DFT results

r²SCAN predicts that S substitutional for Si at the C11b WSi$_2$ (211) twin boundary (substitutional at a Si site 2.5 Å from the GB plane, one solute per 0.85 nm²) (remark: not checked against measurements) has a solute binding energy relative to a substitutional site in bulk WSi$_2$, negative if bound of -0.54 eV.